Simulation summary

With PBEsol at r2SCAN's lattice, we obtain for an interstitial H atom in diamond cubic Si (charge +1, D3d symmetry, local vibrational mode: the only one, an asymmetric Si-H-Si stretch) (remark: rough, as the stretch pulls hard on its neighbours) a harmonic wavenumber (64-site cell, one k-point) of 2079 cm-1.
With PBEsol, we obtain for the band of the skeletal bend at CH bonded to two C and Hf (the lower in wavenumber of 2 such; 2 modes per cell) at the reacting site after the step O-H* + HfCp(NMe2)3 → O-Hf(C5H5)(NMe2)2* + HNMe2 on SiO₂(101) (α-cristobalite, 4.9 single silanols/nm²) (slab model with a cell area of 1.6 nm²) (remark: such values missed their lab check in r2SCAN+rVV10; the product may have lower forms) a harmonic wavenumber (intensity-weighted mean) of 612 cm-1.